Simulation summary

When randomly distributed substitutional Ar on Cu sites in Cu (copper) (Fm-3m, cubic) (c = 5.8/100 per lattice site, no phonons, direction-averaged) is calculated with r2SCAN + Kubo-Greenwood on PBEsol geometries (remark: the lattice partly rebuilt itself on relaxing; a cell changed shape, which a film might not allow), the residual (zero-temperature) resistivity is 31.8 μΩ-cm and the ρ_res/c (c = defect concentration) is 5.5 μΩ cm per % of sites.

When randomly placed Ti atoms on Al sites in RuAl (Pm-3m) (6.1 per 100 lattice sites, or 12% of the Al sites, atoms at rest, averaged over directions) is calculated with PBEsol + Kubo-Greenwood, the residual (zero-temperature) resistivity is 18.9 μΩ-cm and the ρ_res/c (c = defect concentration) is 3.1 μΩ cm per % of sites.